With HSE06 on r²SCAN geometries, we obtain for a Ga atom (bonded to 4 O; 3.91 Å from the defect) at an O vacancy holding two H (charge 0; as two H on metals; the missing O was bonded to 2 In and 1 Ga; nearest metals Ga at 1.8 Å, In at 2.3 Å, In at 2.4 Å, Ga at 3.2 Å and Ga at 3.4 Å) in low-density amorphous InGaZnO4 (5.24 g/cm³) (remark: such values missed their lab check; a learned potential made the glass) a ⁷¹Ga quadrupolar coupling constant C_Q of 15.2 MHz.